Q: What does HSE06 + one-dimensional multiphonon theory give for a zinc-on-gallium antisite in InGaZnO4 (indium gallium zinc oxide) in P2/m (with its cations ordered, net spin 1 μB at charge 0 and 0 μB at charge -1) (remark: other routes probably dominate; such values missed their lab check badly, and real capture can be far faster)?
A: The electron capture cross-section σ_n at 300 K via direct multiphonon emission, defect charge q = 0 before capture is 1.7e-20 cm², the electron capture cross-section σ_n at 150 K via direct multiphonon emission, defect charge q = 0 before capture is 1.2e-21 cm², the electron capture cross-section σ_n at 450 K via direct multiphonon emission, defect charge q = 0 before capture is 1.2e-19 cm², the direct multiphonon rate coefficient for electron capture at T = 300 K into the defect with initial charge q = 0 is 4e-13 cm³/s, the E_σ for electron capture near 300 K, initial charge state q = 0 is 0.12 eV and the direct multiphonon-emission cross section for valence-band hole capture at 300 K, q = -1 is 2.5e-15 cm².

Task: estimate the scalar-relativistic PBE0 result for the isolated neutral Be–Hg diatomic system (lowest electronic state found, relative to the separate atoms) (remark: not checked against measurements).
Answer: interatomic potential at 1.6 Å 4.586 eV, interatomic potential at 1.8 Å 2.059 eV, interatomic potential at 2 Å 0.848 eV, interatomic potential at 2.2 Å 0.284 eV, interatomic potential at 2.4 Å 0.034 eV and interatomic potential at 2.6 Å -0.066 eV

Q: What does RPBE ΔSCF on r²SCAN+rVV10 geometries give for a Si atom (in C5H13O2Si; bonded to 2 O and C, and to 2 Mo of the surface) of reacted Si(nPr)(OMe)3 (split into C5H13O2Si (on Mo) and CH3O (on Mo)) on bare Mo(110) (coverage 0.65 per nm²) (remark: not checked against measurements; other products may be lower)?
A: The core-level Si 2p3/2 binding-energy shift (relative to Si bonded to 3 O and C in gaseous Si(nPr)(OMe)3, after adding the adsorbate-free surface's work function) is -1.69 eV.

Q: What does ωB97X-D3(BJ) give for gaseous GaMe2(SiMe3) (name: dimethyl(trimethylsilyl)gallium)?
A: The centre-to-ligand Ga–C distance is 1.980 Å, the Ga-Si internuclear distance is 2.404 Å, the angle subtended at Ga by two C atoms is 115 °, the min ∠C-Ga-Si is 122 ° and the maximum C–Ga–Si valence angle is 123 °.

Task: estimate the a collision-limit estimate on CCSD(T)//PBE0-D3(BJ) result for the gas-phase reaction Rh(allyl)(CO)3 → Rh(CO)3 + allyl (remark: not checked against measurements; the program warned about an electronic state).
Answer: upper limit of log10 k∞ (k∞ in s⁻¹) at 200 °C -7.4, upper limit of log10 k∞ (k∞ in s⁻¹) at 300 °C -2.6 and upper limit of log10 k∞ (k∞ in s⁻¹) at 400 °C 0.8

Task: estimate the r2SCAN result for a zinc interstitial defect in zinc-blende GeSi in F-43m (an ordered alloy, net spin 1 μB at charge +1 and 0 μB at charge 0) (remark: this method missed its lab check).
Answer: charge-state transition level (1+/0) referenced to the VBM 0.25 eV and charge-state transition level (1+/0) under the CBM 0.52 eV

Task: estimate the HSE06 result for interstitial Pd in α-Al2O3 in R-3c (with the pure elements as reservoirs) (remark: a lower state may be missing; a hybrid suits this metal reservoir poorly; not checked against measurements).
Answer: defect formation energy with E_F halfway between the VBM and CBM 9.04 eV, favoured charge state with the Fermi energy at the middle of the band gap 1 e, formation energy in the +2 charge state with the Fermi level at the valence band maximum 1.54 eV, formation energy in the +1 charge state with the Fermi level at the valence band maximum 4.99 eV, formation energy in the 0 charge state with the Fermi level at the valence band maximum 9.17 eV and formation energy in the -2 charge state with the Fermi level at the valence band maximum 23.04 eV

Q: What does LAK on r²SCAN geometries give for an O atom (bonded to 3 In and 1 Ga; 2.89 Å from the defect) at interstitial H (charge -1; as a hydroxyl; nearest metals In at 2.4 Å, Zn at 2.5 Å, In at 2.5 Å, In at 2.8 Å and In at 2.9 Å) in amorphous mixed oxide of indium, gallium and zinc in the atomic proportions 4:1:1 (remark: such values missed their lab check; a learned potential made the glass; metals trap two of the electrons, and in HSE06 such forms are almost never as stable as charge +1; includes a lasting rearrangement of the glass)?
A: The ¹⁷O quadrupolar coupling constant C_Q is 1.69 MHz.

Q: What does a mean-field microkinetic model on optB88-vdW//rev-vdW-DF2 (worse than guessing on published processes) give for thermal ALD of TaSi2 on Si-terminated TaSi2(10-12) from TaCp(CO)4, then Si3H8 (doses: 10 Pa for 2 s then 100 Pa for 10 s, with 5 s purges) (remark: this model missed its lab check; the model has no sink for the precursor's carbon, so any that stays limits growth; saturation is unsure, as dense layers rebuild the surface; no growth of TaSi2, with solid SiC favoured; that may be false, as this functional puts deposition too far uphill)?
A: The net growth per cycle of silicon at a deposition temperature of 100 °C is 0.00 atoms/nm², the net growth per cycle of tantalum at a deposition temperature of 100 °C is 0.00 atoms/nm², the net growth per cycle of silicon at a deposition temperature of 200 °C is 0.00 atoms/nm², the net growth per cycle of tantalum at a deposition temperature of 200 °C is 0.00 atoms/nm², the net growth per cycle of silicon at a deposition temperature of 300 °C is 0.00 atoms/nm² and the net growth per cycle of tantalum at a deposition temperature of 300 °C is 0.00 atoms/nm².

Q: What does rev-vdW-DF2//r²SCAN+rVV10 give for the reaction Zr(C2H5)* + F* + Zn(C2H5)2(g) → Zr(C2H5)2* + ZnF(C2H5)(g) at a top Zr atom (originally bonded to already come out onto the surface, 6.4 Å from its site, and has 6 F) on fluorinated monoclinic ZrO2(-111), with 18.0 F per nm² (in a rebuilt form of the surface, 1.33 nm² cell) (remark: not checked against measurements; includes a rearrangement of the surface; the surface has many rebuilt forms, and lower ones may exist; the surface is metastable, as it has a lower form)?
A: The reaction energy of the ligand's uptake is 1.09 eV.

Task: estimate the ωB97M-V/SMD//B3LYP-D4 result for the aqueous cleavage of the Si-O bond of Si(CH3)3-OSi(OH)3 (a cluster model of a silylated oxide or low-k film) by water (helped by HF) (3 further explicit waters, etchant at 1 mol/L, direct path with no adduct) (remark: this method missed its lab check).
Answer: relative Gibbs energy of the pre-reactive complex (25 °C, separated reactants as zero) 24.5 kJ/mol, Gibbs energy of the transition state relative to the separated reactants (Si-O forms, Si-O breaks and H transfer, 25 °C) 103.8 kJ/mol and relative Gibbs energy of the post-reaction complex (25 °C, separated reactants as zero) 39.3 kJ/mol

Q: What does HSE06 ΔSCF on r²SCAN+rVV10 geometries give for a C atom (in a molecule with no bond to the surface; bonded to H and 2 N; C-N 1.32 to 1.36 Å) of intact adsorbed 1,2,4-triazole on SiO2 (amorphous, Si-CH3 coverage 4.1 nm⁻²) (coverage 0.69 per nm²) (remark: its lab check passed, but had no case like this; one small patch, and a learned potential made the glass)?
A: The C 1s core-electron binding energy (CEBE) from the adsorbate-free substrate's vacuum level on a scale anchored to one measured line is 290.54 eV.

Task: estimate the rev-vdW-DF2 result for Br substituting for one Al atom at a depth of 2.1 Å in Al/Ru-terminated RuAl(110) (remark: this method missed its lab check on pure metals).
Answer: substitution energy ΔE_sub (Br source: HBr gas minus 0.5 H2, Al sink: solid Al) 4.22 eV and solute segregation energy (zero at the corresponding site 4.2 Å deep, negative where this site is more stable) -0.05 eV

Task: estimate the DD-r²SCAN result for Si on Hf's site next to interstitial O in monoclinic HfO2 in P21/c (in its lowest form at each charge) (remark: not checked against measurements).
Answer: lowest principal elastic dipole moment at charge 0 (positive sign: defect expands the lattice) -1.1 eV, intermediate principal elastic dipole component, charge 0 (sign convention: positive = expansive) 9.8 eV and maximum eigenvalue of the elastic dipole tensor P_ij for q = 0 (positive = expansive) 13.2 eV

Q: What does HSE06 on r²SCAN+rVV10 geometries give for Sr-doped monoclinic ZrO2 (P21/c) with Sr on 3.12% of cation sites and charge-compensating vacancies on 1.56% of O sites (clamped to the polar phase's (001) plane at -2% biaxial strain, in its own lowest orientation, one quasi-random Zr31SrO63 cell) (remark: not checked against measurements)?
A: The calculated VBM–CBM gap (counting any defect levels) is 5.28 eV.

Q: What does binary-encounter-Bethe (BEB) theory on Hartree-Fock orbitals with an ωB97M-V threshold give for gaseous MoCl3(OMe) (name: trichloro(methoxo)molybdenum) (remark: not checked against measurements; Hartree-Fock's electronic state may differ from DFT's)?
A: The maximum total electron ionization cross section σ_max is 16.8 Å² and the position of the maximum in the electron ionisation cross-section is 78 eV.